NbW3Mo2 (space group P4/mmm, no. 123), Hf at the W position (Hf_W) (next to 8 W), 1 in every 12 substituted / PET-OMat-S (machine-learned potential) / substitution energy E_sub -0.01 eV
BeZnS2 (space group Pmc21), (010) surface, 12.5 Å film / HSEsol / calculated energy band gap 4.15 eV
SrO2, (100) film, about 10 Å thick, with S for the outermost O / PBEsol / conduction band minimum below the vacuum level 3.37 eV
TiSnSe4 (space group C2/m, no. 12), sheet, 1-layer / TM (remark: doubtful: the cells may differ in a second way, such as a distortion that only some of them made, so their differences needn't come from the stated change) / workfunction 5.81 eV
InGa4As5 (space group Cm), (010) surface, 6.1 Å film / HSE06 / calculated min. direct gap 1.308 eV [experiment: Ga0.8In0.2As (alloy, F-43m): band gap = 1.13 eV (film, 300 K, direct, epitaxial single crystal on (100) GaAs, n = 1e17 to 1e18 cm-3, electroreflectance)]
K4PtP2 (space group R-3m), Ba substituting for K (6-fold site), 1 in 16 / r2SCAN+rVV10 / substitution energy E_sub -1.37 eV
nickel aluminum oxide (NiAl2O4) (space group I4_1/amd, no. 141), P at the Al position (P_Al), 1 in every 8 substituted / r2SCAN / DOS within ~0.4 eV of EF 0.192 states/eV per atom / spin polarisation near the Fermi level -99.99 % / total magnetization of the cell 6 Bohr magnetons / highest spin moment of any atom 1.390 Bohr magnetons
Ag2CdGeSe2Te2 (space group Fmm2, no. 42) / r2SCAN (remark: without LO-TO splitting) / highest Γ-point phonon frequency 242 1/cm
Sr5Al6 (space group P-6m2, no. 187) / r2SCAN / DOS within ~0.4 eV of EF 0.568 states/eV per atom
alpha-TiCu4 / OFR2 / DOS within ~0.2 eV of EF 0.503 states/eV per atom
TiNb5 (space group Cmmm, no. 65), (100) face, 9.2 Å thick film / r2SCAN / surface energy γ 2.15 J/m2
Ni2AuZn, (100) film, ≈8-Å-thick layer with the outermost Au substituted by Cu, indices in the ordered crystal's lattice basis / HSE06 (remark: doubtful: the cells may be in different spin or electronic states, so their differences needn't come from the stated change) / DOS within ~0.2 eV of EF 0.277 states/eV per atom
Na5InS4 (space group P21/m), (001) surface, 15.6 Å film / PBEsol / valence band maximum below the vacuum level 4.17 eV
ordered AlAs0.6Sb0.4 (space group Imm2, no. 44), (010) face, 10.4 Å thick film / PET-MAD-S 1.6 (machine-learned potential) / surface energy γ 0.67 J/m2
CoPd2Ni2 (space group I4/mmm, no. 139), neutral Ni-on-Co antisite defect (Ni_Co), 25 atoms per supercell, pure elements as reference / MACE-MPA-0 (machine-learned potential) / energy of formation -0.10 eV
Ca2MgS3 (space group Immm, no. 71), (010) face, 13.8 Å thick film / rMS-RPBEl / calculated energy band gap 3.21 eV
Na6H2ClF3 (space group Cm, no. 8) / PBEsol / volume per atom 14.5 Å^3/atom
Ta6Re6S23Cl (space group P1, no. 1) / rVV10 / DOS within ~0.4 eV of EF 0.291 states/eV per atom
Mg5Pd6Sn (space group P2/m), (001) surface, 13.2 Å film / r2SCAN / DOS within ~0.2 eV of EF 0.382 states/eV per atom
ordered ZrSe0.5Te1.5, Sb at the Zr position (Sb_Zr) (next to 6 Te) in a sheet, 1 in every 12 substituted / r2SCAN / workfunction 5.35 eV
In4GaAs4Sb (space group I-4m2, no. 119) / MACE-MPA-0 (machine-learned potential) / volume per atom 29.7 Å^3/atom
BaSrMg4Ti4O14 (space group Cm) / r2SCAN / ΔE_mix vs. Cm SrMg2Ti2O7 and Cm BaMg2Ti2O7 1.208 meV/atom
KRhTe2 (space group P-3m1) / PET-OMAD-S (machine-learned potential) (remark: without LO-TO splitting) / highest Γ-point phonon frequency 195 1/cm
TiRuRhZn (space group P4mm), neutral Ti-on-Ru antisite, 32-atom cell / HSE06 / DOS within ~0.4 eV of EF 0.313 states/eV per atom